Computed values

crystal  symmetry  system  theory  remark  result
ordered Ge$_{0.25}$Si$_{0.75}$  P-4m2, #115  $\mathrm{Rh_{Si}}$ defect, ordered alloy, Wyckoff position 1c coordinated by 4 Si atoms at 2.36 Å on average  r2SCAN with HSE06 band edges  less sure for a partly filled d or f shell; this method missed its lab check  ε(0/+) − E$_v$ 0.51 eV; E$_c$ − ε(0/+) 0.42 eV; ε(-/0) − E$_v$ 0.78 eV; E$_c$ − ε(-/0) 0.15 eV
bixbyite In$_2$O$_3$  -  $\mathrm{F_{i}}$–$\mathrm{N_{O}}$, defect charge -1, electron spin 1/2, point symmetry ~C1  PBEsol on HSE06 geometries  a lower, rearranged state exists  total fluorine spin population 0.00 electrons; total indium spin population 0.00 electrons; total nitrogen spin population 0.75 electrons; total oxygen spin population 0.25 electrons
monoclinic Ga$_2$O$_3$  -  $\mathrm{B_{Ga}}$ defect, B shifted from the tet. Ga position on relaxation, uncharged, defect conc. 1E20 cm-3  HSE06 (partly with r2SCAN force constants) + T-matrix and Boltzmann transport  the same calculation in r2SCAN missed its lab check; the longest shear waves are probably too slow  mode-averaged phonon-defect scattering rate at 1 THz with only the interatomic force constants (IFCs) perturbed 0.37 ns⁻¹
aqueous [Al(C6H5O2)(H2O)4]²⁺  -  octahedral, singlet, ligand bound by 1 phenolic O and 1 phenolic OH, protonated at coordinated phenolic O; ligand, in any protonation state: catecholate  B3LYP-D4/C-PCM with no outer waters  -  maximum harmonic vibrational wavenumber 3803 cm^-1
gaseous PH2(SMe)  -  name: (methanethiolato)phosphine  ωB97M-V//ωB97X-D3(BJ)  -  contribution of sulfur 3p atomic orbitals to the molecular orbital that loses an electron on vertical ionization 86 %; contribution of hydrogen 1s atomic orbitals to the molecular orbital that loses an electron on vertical ionization 12 %; r$_{rms}$ (ionized orbital, vertical ionization) 1.5 Å
Pd5ZnSe  P4/mmm  r2SCAN structure  r²SCAN  -  ⟨v$_F$⟩ 5.15 ×10⁵ m/s
Si-terminated TaSi$_2$(10-12) slab with adsorbed cyclo[CH(Si)CHCHCHCH]  -  -  r2SCAN+rVV10//rev-vdW-DF2  the same calculation in rev-vdW-DF2 missed its lab check  formation energy w.r.t. SiH$_4$(g) + CH$_4$(g) + H$_2$(g) 5.26 eV
O-O dimer formed by self-trapped holes (peroxide, defect charge +2) in an amorphous oxide with cation ratio In:Ga:Zn = 2:3:1  -  -  r²SCAN  a learned potential made the glass; not checked against measurements, and a related check on crystals missed  inter-site SD of the +2/0 charge transition level (CTL) for sites at the top of the VB 0.21 eV; inter-site SD of the +2/0 charge transition level (CTL) with respect to E$_{VBM}$, for sites at the top of the VB 0.24 eV
free pair of neutral carbon and calcium atoms  -  collision treated classically, repulsive wall only, lowest state found, as a function of relative translational energy  scalar-relativistic CCSD(T)  not checked against measurements  momentum-transfer cross section at 100 eV 1.98 Å²; momentum-transfer cross section at 300 eV 1.12 Å²; momentum-transfer cross section at 1000 eV 0.462 Å²; momentum-transfer cross section at 3000 eV 0.180 Å²
the gas-phase ion-pair formation e⁻ + CoCl2 → CoCl⁺ + Cl⁻ + e⁻  -  -  r2SCAN-D4//ωB97X-D3(BJ)  not checked against measurements  thermochemical reaction threshold ΔE(0 K) 9.47 eV
CH$_3$ adsorbed on the Ir(111) surface with 1.9 preadsorbed EtCp ligands per nm²  -  A = 1.61 nm²  rev-vdW-DF2  -  sum of net atomic Bader charges over the adsorbate -0.17 e; work function change upon adsorption, ΔΦ 0.07 eV; top harmonic vibrational frequency of the adsorbed species 3001 cm^-1
H$_2$ adsorbed on Si-terminated C54 TiSi$_2$(111) with 8.8 × 10¹⁴ atoms/cm² of predeposited Si  -  A = 1.36 nm²  RPBE//rev-vdW-DF2  the same calculation in rev-vdW-DF2 missed its lab check on clean surfaces  energy of adsorption (negative = exothermic) 0.02 eV; coverage-induced change in adsorption energy from the clean surface (positive if weaker) 0.01 eV
normal near-interface Si-Si bond with H introduced at the site in model 3 of the SiO$_2$/Si(001) stack  -  1.6 Å deep in Si, measured from interface 1  HSE  one site in one model; the passivant doesn't stay bonded at the defect; the defect moves or rebonds away from this site  net spin moment of the cell at charge 0 1 μB; nearest-neighbour distance of the H atom (H–Si), q = 0 1.46 Å; IAO partial charge on H (charge state 0) -0.22 e; largest atomic Hirshfeld spin population, on Si, charge state 0 0.53 μB
formation of the B(NH$_3$)⁺/Cl⁻ ion pair in electron collisions with free BCl(NH$_3$) molecules  -  -  B2GP-PLYP-D3(BJ)//ωB97X-D3(BJ)  not checked against measurements  thermochemical reaction threshold ΔE(0 K) 7.24 eV
the gas-phase reaction Ge(NH2)4 → Ge(NH2)3 + NH2  -  -  r2SCAN-D4//PBE0-D3(BJ)  not checked against measurements  bond dissociation enthalpy at 298 K 338.4 kJ/mol
Ru  P6$_3$/mmc, #194  randomly distributed C interstitials, concentration of 3.1 per 100 host sites  GGA-PBEsol  -  shortest C–C distance 2.74 Å; closest C···Ru contact 1.96 Å; shortest Ru–Ru distance 2.51 Å
otherwise bare amorphous InGaZnO$_4$ slab carrying 12.0 adsorbed HBr per nm²  -  removal of one surface atom as H2O(g), cell area 1.16 nm²  HSE06//r2SCAN+rVV10  not checked against measurements; a rebuilt layer, which a real surface needn't reach; an upper bound; one patch of a glass that a learned potential made  energy cost of removal at the easiest site found, with any ligands abstracted from the surface 0.58 eV
O$_2$Zr  P4$_2$/nmc, #137  $\mathrm{Re_{Zr}}$ defect  r²SCAN  the spin is unsure  number of singly occupied orbitals in the +3 charge state 0.0; number of singly occupied orbitals in the +2 charge state 1; number of singly occupied orbitals in the +1 charge state 2; number of singly occupied orbitals in the 0 charge state 1; number of singly occupied orbitals in the -1 charge state 0.0; μ_Re in the PAW sphere at defect charge state q = +2 0.79 μB
zircon-type HfO$_4$Si  -  $\mathrm{Mn_{Hf}}$ defect, ground-state structure at each charge state q  DD-r2SCAN  the supercell may bias an open shell's anisotropy; not checked against measurements  rate of change of formation energy with (001) in-plane biaxial tensile strain at charge 0 254 meV/%; lowest slope of formation energy vs. tensile strain among defect orientations, uniaxial stress along [100], charge 0 114 meV/%; strain derivative of the defect formation energy for uniaxial stress along [100] (tensile strain positive), charge state 0, maximum over defect orientations 126 meV/%
one Sn atom on free-standing monolayer h-BN with a 21.8° tilt boundary of pentagons and heptagons, with N-N bonds  -  at the transition state for passing through  r2SCAN+rVV10  -  sheet deformation energy 10.04 eV
gas-phase dissociative electron attachment e⁻ + GeMe2F → GeMeF + CH3⁻  -  -  ωB97M-V//ωB97X-D3(BJ)  not checked against measurements  thermochemical reaction threshold ΔE(0 K) 1.53 eV
dissociative (e,2e) reaction of gas-phase WOCl$_2$ leading to neutral WOCl and the Cl⁺ ion  -  -  B2GP-PLYP-D3(BJ)//ωB97X-D3(BJ)  not checked against measurements; a ground state's spin is unsure  thermochemical reaction threshold ΔE(0 K) 17.60 eV
dissociation of adsorbed CHNH$_2$ into adsorbed CNH$_2$ and H on Mo(110)  -  -  optB88-vdW//rev-vdW-DF2  not checked against measurements  ΔE$_{rxn}$ (species adsorbed separately) -0.54 eV
single layer of NbOI$_2$-type NbOBr$_2$  -  in a form with no polar shift, on the polar form's lattice  r2SCAN+rVV10  not checked against measurements  total energy minus that of the polar form 29.09 meV per 8-atom cell